r²SCAN with HSE06 band edges predicts that Hf on Sc's site in cubic Sc2O3 in Ia-3 (site 24d at 0.29 0 0.25, in the growth that favours it most) has a formation energy at the VBM for charge state +1 of -4.51 eV.

r²SCAN with HSE06 band edges predicts that a Sn_i center in γ-Sn3N4 (μi fixed by the host's decomposition phases) (remark: further charges may be stable) has a formation energy at the VBM for charge state +4 of -0.56 eV and a formation energy at the VBM for charge state +3 of 0.96 eV.

r²SCAN with HSE06 band edges gives P on Si's site in MnAlSi in I4mm (in the growth that favours it most) (remark: further charges may be stable) a formation energy at the VBM for charge state +1 of 0.09 eV.

r²SCAN with HSE06 band edges gives a La_Ba center in Nb2ZnBa3O9 in P-3m1, no. 164 (Wyck. 1a, frac. coords. 0 0 0, most defect-favoring growth limit) (remark: further charges may be stable) a formation energy at the VBM for charge state +1 of -2.93 eV.

r²SCAN with HSE06 band edges gives Hf on Ta's site in monoclinic RbTaO3 in C2/m (site 4h at 0 0.19 0.5, in the growth that favours it most) a formation energy at the VBM for charge state 0 of 1.47 eV and a formation energy at the VBM for charge state -1 of 2.64 eV.

r²SCAN with HSE06 band edges gives a S_N center in TaSr2N3 in C2/c, no. 15 (at (0.17, 0.34, 0.37), Wyckoff 8f, defect E_form minimized over allowed chemical potentials) a formation energy at the VBM for charge state +1 of -0.42 eV.

r²SCAN with HSE06 band edges gives a Sc_W center in orthorhombic W3Sc2O12 (8d site (0.14, 0.4, 0.38), growth conditions most favorable to the defect) (remark: further charges may be stable) a formation energy at the VBM for charge state +1 of 3.88 eV, a formation energy at the VBM for charge state 0 of 5.97 eV, a formation energy at the VBM for charge state -1 of 9.08 eV, a formation energy at the VBM for charge state -2 of 12.35 eV and a formation energy at the VBM for charge state -3 of 15.51 eV.

r²SCAN with HSE06 band edges gives a Nb_Zr center in Zr7Ba2O16 in R-3, no. 148 (Wyck. 3a, frac. coords. 0 0 0, most defect-favoring growth limit) a formation energy at the VBM for charge state +1 of -3.73 eV, a formation energy at the VBM for charge state 0 of 0.70 eV, a formation energy at the VBM for charge state -1 of 5.51 eV and a formation energy at the VBM for charge state -2 of 10.64 eV.